{"formula": "ordered Cd₀.₅Zn₀.₅In₂O₄", "sg": "R3m", "case": "+0.8% biaxial strain in the (0001) plane", "xc": "PBEsol", "remark": "without LO-TO splitting", "maximum zone-center phonon frequency (no LO-TO splitting) [cm⁻¹]": 604}
{"formula": "ordered TiGa₀.₅Al₁.₅", "sg": "Cmmm", "xc": "PBEsol", "remark": "without LO-TO splitting", "maximum zone-center phonon frequency (no LO-TO splitting) [cm⁻¹]": 344}
{"formula": "YCuOSe", "sg": "P4/nmm", "xc": "N12", "remark": "without LO-TO splitting", "maximum zone-center phonon frequency (no LO-TO splitting) [cm⁻¹]": 527}
{"formula": "ordered LiSe₀.₇₅S₀.₂₅", "sg": "P3m1", "case": "+3.6% shear strain between [0001] and [11-20]", "xc": "MACE-MPA-0 (machine-learned potential)", "remark": "without LO-TO splitting", "maximum zone-center phonon frequency (no LO-TO splitting) [cm⁻¹]": 328}
{"formula": "L12 Pd₃Ag", "case": "-0.75% biaxial strain in the (001) plane", "xc": "MACE-MPA-0 (machine-learned potential)", "remark": "without LO-TO splitting", "maximum zone-center phonon frequency (no LO-TO splitting) [cm⁻¹]": 184}
{"formula": "K₃RbCdAs₂", "sg": "R3m", "xc": "r2SCAN+D3(BJ)-ATM", "remark": "without LO-TO splitting", "maximum zone-center phonon frequency (no LO-TO splitting) [cm⁻¹]": 260}
{"formula": "VPd", "sg": "Pmma", "case": "-0.75% uniaxial strain along [100]", "xc": "MEAM (force field)", "remark": "without LO-TO splitting", "maximum zone-center phonon frequency (no LO-TO splitting) [cm⁻¹]": 260}
{"formula": "CSi3", "sg": "P-6m2", "case": "+0.75% biaxial strain in the (0001) plane", "xc": "PBEsol", "remark": "without LO-TO splitting", "maximum zone-center phonon frequency (no LO-TO splitting) [cm⁻¹]": 744}